Computed values

* TiSiO4 [I41md]: AM05 (remark: doubtful: it includes the strain energy of another functional's geometry) energy of mixing from TiO2 and SiO2 in the P42/mnm structure 75.95 meV/atom